optB88-vdW run on NbSi (space group Amm2) (remark: doubtful: it includes the strain energy of another functional's geometry) finished: energy of formation = -0.23 eV/atom
r2SCAN run on Ag₂CdSnSe₃Te (space group Cm) finished: energy of formation = -0.37 eV/atom
LDA run on Ru₂IrCo₃Ni₂ (space group Pmmm) (remark: doubtful: it includes the strain energy of another functional's geometry) finished: energy of formation = 0.12 eV/atom
MACE-MPA-0+D3(BJ) (machine-learned potential) run on BiSbOSe₂ (space group Cmc2₁) finished: energy of formation = -0.68 eV/atom
PBEsol run on BaRu₂Ga₅ (space group Immm) finished: energy of formation = -0.34 eV/atom
PET-OMAD-S (machine-learned potential) run on BePb₃S₂Se₂ (space group R3m) finished: energy of formation = -0.37 eV/atom
PBEsol run on CsKLiSb (space group P2₁/m) finished: energy of formation = -0.48 eV/atom
WC run on LaCoBi2 (space group P4/nmm) (remark: doubtful: it includes the strain energy of another functional's geometry) finished: energy of formation = -0.44 eV/atom